DFT results

* alpha-Al2O3 (space group #167), C substitutional on O (C_O), charge -2, no free-carrier scattering, 1e20 defects/cm³: HSE06 (partly with r2SCAN force constants) + T-matrix and Boltzmann transport (remark: the same calculation in r2SCAN missed its lab check on dopants that give free carriers; the defect's scattering is probably a little low; the change in the bonds probably reaches beyond the atoms calculated) avg. phonon-defect relaxation rate 1/τ_def (f = 2 THz) 0.46 ns⁻¹, avg. phonon-defect relaxation rate 1/τ_def (f = 3 THz) 2.3 ns⁻¹, avg. phonon-defect relaxation rate 1/τ_def (f = 4 THz) 8.2 ns⁻¹, avg. phonon-defect relaxation rate 1/τ_def (f = 6 THz) 120 ns⁻¹, avg. phonon-defect relaxation rate 1/τ_def (f = 8 THz) 140 ns⁻¹, avg. phonon-defect relaxation rate 1/τ_def (f = 12 THz) 170 ns⁻¹
* c-BAs, N interstitial defect (N_i), charge +1, no free-carrier scattering, 1e20 defects/cm³: r2SCAN + T-matrix and Boltzmann transport (remark: this method missed its lab check on dopants that give free carriers; rough, as an atom is too loosely held to be harmonic) avg. phonon-defect relaxation rate 1/τ_def (f = 1.5 THz) 0.73 ns⁻¹, avg. phonon-defect relaxation rate 1/τ_def (f = 2 THz) 3.1 ns⁻¹, avg. phonon-defect relaxation rate 1/τ_def (f = 3 THz) 110 ns⁻¹, avg. phonon-defect relaxation rate 1/τ_def (f = 4 THz) 98 ns⁻¹, avg. phonon-defect relaxation rate 1/τ_def (f = 6 THz) 52 ns⁻¹, avg. phonon-defect relaxation rate 1/τ_def (f = 8 THz) 49 ns⁻¹
* MgO (space group Fm-3m), Pt on Mg's site, charge +2, no free-carrier scattering, 1e20 defects/cm³: HSE06 (partly with r2SCAN force constants) + T-matrix and Boltzmann transport (remark: the same calculation in r2SCAN missed its lab check on dopants that give free carriers; the defect's scattering is probably a little low) avg. phonon-defect relaxation rate 1/τ_def (f = 2 THz) 5.8 ns⁻¹, avg. phonon-defect relaxation rate 1/τ_def (f = 3 THz) 51 ns⁻¹, avg. phonon-defect relaxation rate 1/τ_def (f = 4 THz) 300 ns⁻¹, avg. phonon-defect relaxation rate 1/τ_def (f = 6 THz) 160 ns⁻¹, avg. phonon-defect relaxation rate 1/τ_def (f = 8 THz) 86 ns⁻¹, avg. phonon-defect relaxation rate 1/τ_def (f = 12 THz) 170 ns⁻¹
* monoclinic ZrO2 (space group #14), C substitutional on Zr (C_Zr), neutral, C relaxed off the site, like an interstitial beside a vacancy, 1e20 defects/cm³: HSE06 (partly with r2SCAN force constants) + T-matrix and Boltzmann transport (remark: the same calculation in r2SCAN missed its lab check; the host's anharmonic force constants fit less well than usual) avg. phonon-defect relaxation rate 1/τ_def (f = 1.5 THz) 8.3 ns⁻¹, avg. phonon-defect relaxation rate 1/τ_def (f = 2 THz) 28 ns⁻¹, avg. phonon-defect relaxation rate 1/τ_def (f = 3 THz) 120 ns⁻¹, avg. phonon-defect relaxation rate 1/τ_def (f = 4 THz) 170 ns⁻¹, avg. phonon-defect relaxation rate 1/τ_def (f = 6 THz) 210 ns⁻¹, avg. phonon-defect relaxation rate 1/τ_def (f = 8 THz) 220 ns⁻¹
* 3C-SiC, Cl substitutional on C (Cl_C), charge +1, no free-carrier scattering, 1e20 defects/cm³: HSE06 (partly with r2SCAN force constants) + T-matrix and Boltzmann transport (remark: the same calculation in r2SCAN missed its lab check on dopants that give free carriers; the defect's scattering is probably a little low; from a small supercell, whose images affect the defect strongly) avg. phonon-defect relaxation rate 1/τ_def (f = 2 THz) 0.23 ns⁻¹, avg. phonon-defect relaxation rate 1/τ_def (f = 3 THz) 1.6 ns⁻¹, avg. phonon-defect relaxation rate 1/τ_def (f = 4 THz) 9.6 ns⁻¹, avg. phonon-defect relaxation rate 1/τ_def (f = 6 THz) 320 ns⁻¹, avg. phonon-defect relaxation rate 1/τ_def (f = 8 THz) 150 ns⁻¹, avg. phonon-defect relaxation rate 1/τ_def (f = 12 THz) 100 ns⁻¹
* zinc-blende GaAs (space group F-43m), interstitial Fe, neutral, 2 unpaired electrons, 1e20 defects/cm³: PBEsol (partly with r2SCAN force constants) + T-matrix and Boltzmann transport (remark: the same calculation in r2SCAN missed its lab check; leaves out scattering by the defect's spin or reorientation) avg. phonon-defect relaxation rate 1/τ_def (f = 0.5 THz) 0.064 ns⁻¹, avg. phonon-defect relaxation rate 1/τ_def (f = 1 THz) 1.6 ns⁻¹, avg. phonon-defect relaxation rate 1/τ_def (f = 1.5 THz) 26 ns⁻¹, avg. phonon-defect relaxation rate 1/τ_def (f = 2 THz) 91 ns⁻¹, avg. phonon-defect relaxation rate 1/τ_def (f = 3 THz) 56 ns⁻¹, avg. phonon-defect relaxation rate 1/τ_def (f = 4 THz) 7.3 ns⁻¹
* Ge, H interstitial defect (H_i), charge +1, no free-carrier scattering, 1e20 defects/cm³: r2SCAN + T-matrix and Boltzmann transport (remark: this method missed its lab check on dopants that give free carriers; rough, as an atom is too loosely held to be harmonic) avg. phonon-defect relaxation rate 1/τ_def (f = 0.5 THz) 0.0035 ns⁻¹, avg. phonon-defect relaxation rate 1/τ_def (f = 1 THz) 0.059 ns⁻¹, avg. phonon-defect relaxation rate 1/τ_def (f = 1.5 THz) 0.73 ns⁻¹, avg. phonon-defect relaxation rate 1/τ_def (f = 2 THz) 35 ns⁻¹, avg. phonon-defect relaxation rate 1/τ_def (f = 3 THz) 13 ns⁻¹, avg. phonon-defect relaxation rate 1/τ_def (f = 4 THz) 3.9 ns⁻¹
* wurtzite AlN (space group P63mc), interstitial P, charge -1, no free-carrier scattering, 1e20 defects/cm³: PBEsol (partly with r2SCAN force constants) + T-matrix and Boltzmann transport (remark: the same calculation in r2SCAN missed its lab check on dopants that give free carriers; the defect's scattering is probably a little low) avg. phonon-defect relaxation rate 1/τ_def (f = 2 THz) 20 ns⁻¹, avg. phonon-defect relaxation rate 1/τ_def (f = 3 THz) 190 ns⁻¹, avg. phonon-defect relaxation rate 1/τ_def (f = 4 THz) 230 ns⁻¹, avg. phonon-defect relaxation rate 1/τ_def (f = 6 THz) 160 ns⁻¹, avg. phonon-defect relaxation rate 1/τ_def (f = 8 THz) 180 ns⁻¹, avg. phonon-defect relaxation rate 1/τ_def (f = 12 THz) 160 ns⁻¹
* diamond cubic Si (space group Fd-3m), interstitial Mg, charge +2, no free-carrier scattering, 1e20 defects/cm³: HSE06 (partly with r2SCAN force constants) + T-matrix and Boltzmann transport (remark: the same calculation in r2SCAN missed its lab check on dopants that give free carriers) avg. phonon-defect relaxation rate 1/τ_def (f = 1 THz) 0.032 ns⁻¹, avg. phonon-defect relaxation rate 1/τ_def (f = 1.5 THz) 0.18 ns⁻¹, avg. phonon-defect relaxation rate 1/τ_def (f = 2 THz) 0.67 ns⁻¹, avg. phonon-defect relaxation rate 1/τ_def (f = 3 THz) 5.7 ns⁻¹, avg. phonon-defect relaxation rate 1/τ_def (f = 4 THz) 39 ns⁻¹, avg. phonon-defect relaxation rate 1/τ_def (f = 6 THz) 83 ns⁻¹
* ZnInGaO4 (space group #160), La substitutional on Zn (La_Zn), ordered model, charge +1, no free-carrier scattering, 1e20 defects/cm³: r2SCAN + T-matrix and Boltzmann transport (remark: this method missed its lab check on dopants that give free carriers; the defect's scattering is probably a little low; the real, disordered material conducts heat much less well) avg. phonon-defect relaxation rate 1/τ_def (f = 0.5 THz) 0.32 ns⁻¹, avg. phonon-defect relaxation rate 1/τ_def (f = 1 THz) 9.2 ns⁻¹, avg. phonon-defect relaxation rate 1/τ_def (f = 1.5 THz) 280 ns⁻¹, avg. phonon-defect relaxation rate 1/τ_def (f = 2 THz) 130 ns⁻¹, avg. phonon-defect relaxation rate 1/τ_def (f = 3 THz) 80 ns⁻¹, avg. phonon-defect relaxation rate 1/τ_def (f = 4 THz) 64 ns⁻¹
* cubic In2O3, V_O, charge +2, no free-carrier scattering, 1e20 defects/cm³: HSE06 (partly with r2SCAN force constants) + T-matrix and Boltzmann transport (remark: the same calculation in r2SCAN missed its lab check on dopants that give free carriers; the defect's scattering is probably a little low; the change in the bonds probably reaches beyond the atoms calculated; a lower structure may have been missed; this charge state may not be the stable one) avg. phonon-defect relaxation rate 1/τ_def (f = 0.5 THz) 0.041 ns⁻¹, avg. phonon-defect relaxation rate 1/τ_def (f = 1 THz) 0.68 ns⁻¹, avg. phonon-defect relaxation rate 1/τ_def (f = 1.5 THz) 3.5 ns⁻¹, avg. phonon-defect relaxation rate 1/τ_def (f = 2 THz) 12 ns⁻¹, avg. phonon-defect relaxation rate 1/τ_def (f = 3 THz) 72 ns⁻¹, avg. phonon-defect relaxation rate 1/τ_def (f = 4 THz) 67 ns⁻¹
* zinc-blende BP (space group F-43m), interstitial O, neutral, 1e20 defects/cm³: r2SCAN + T-matrix and Boltzmann transport (remark: this method missed its lab check; rough, as an atom is too loosely held to be harmonic) avg. phonon-defect relaxation rate 1/τ_def (f = 1.5 THz) 6.1 ns⁻¹, avg. phonon-defect relaxation rate 1/τ_def (f = 2 THz) 0.35 ns⁻¹, avg. phonon-defect relaxation rate 1/τ_def (f = 3 THz) 0.48 ns⁻¹, avg. phonon-defect relaxation rate 1/τ_def (f = 4 THz) 2.2 ns⁻¹, avg. phonon-defect relaxation rate 1/τ_def (f = 6 THz) 81 ns⁻¹, avg. phonon-defect relaxation rate 1/τ_def (f = 8 THz) 64 ns⁻¹
* AlSb, In substitutional on Al (In_Al), neutral, 1e20 defects/cm³: r2SCAN + T-matrix and Boltzmann transport (remark: this method missed its lab check) avg. phonon-defect relaxation rate 1/τ_def (f = 0.5 THz) 0.045 ns⁻¹, avg. phonon-defect relaxation rate 1/τ_def (f = 1 THz) 1.8 ns⁻¹, avg. phonon-defect relaxation rate 1/τ_def (f = 1.5 THz) 88 ns⁻¹, avg. phonon-defect relaxation rate 1/τ_def (f = 2 THz) 46 ns⁻¹, avg. phonon-defect relaxation rate 1/τ_def (f = 3 THz) 27 ns⁻¹
* ZnO, Ca substitutional on Zn (Ca_Zn), neutral, 1e20 defects/cm³: r2SCAN + T-matrix and Boltzmann transport (remark: this method missed its lab check) avg. phonon-defect relaxation rate 1/τ_def (f = 1.5 THz) 5.6 ns⁻¹, avg. phonon-defect relaxation rate 1/τ_def (f = 2 THz) 24 ns⁻¹, avg. phonon-defect relaxation rate 1/τ_def (f = 3 THz) 28 ns⁻¹, avg. phonon-defect relaxation rate 1/τ_def (f = 4 THz) 13 ns⁻¹
* zinc-blende AlP (space group F-43m), B on P's site, charge -2, no free-carrier scattering, 1e20 defects/cm³: HSE06 (partly with r2SCAN force constants) + T-matrix and Boltzmann transport (remark: the same calculation in r2SCAN missed its lab check on dopants that give free carriers; the defect's scattering is probably a little low) avg. phonon-defect relaxation rate 1/τ_def (f = 1 THz) 0.027 ns⁻¹, avg. phonon-defect relaxation rate 1/τ_def (f = 1.5 THz) 0.16 ns⁻¹, avg. phonon-defect relaxation rate 1/τ_def (f = 2 THz) 0.50 ns⁻¹, avg. phonon-defect relaxation rate 1/τ_def (f = 3 THz) 2.5 ns⁻¹, avg. phonon-defect relaxation rate 1/τ_def (f = 4 THz) 16 ns⁻¹, avg. phonon-defect relaxation rate 1/τ_def (f = 6 THz) 56 ns⁻¹
* zinc-blende GaP (space group F-43m), B on Ga's site, neutral, 1e20 defects/cm³: PBEsol (partly with r2SCAN force constants) + T-matrix and Boltzmann transport (remark: the same calculation in r2SCAN missed its lab check) avg. phonon-defect relaxation rate 1/τ_def (f = 0.5 THz) 0.013 ns⁻¹, avg. phonon-defect relaxation rate 1/τ_def (f = 1 THz) 0.23 ns⁻¹, avg. phonon-defect relaxation rate 1/τ_def (f = 1.5 THz) 1.5 ns⁻¹, avg. phonon-defect relaxation rate 1/τ_def (f = 2 THz) 6.8 ns⁻¹, avg. phonon-defect relaxation rate 1/τ_def (f = 3 THz) 53 ns⁻¹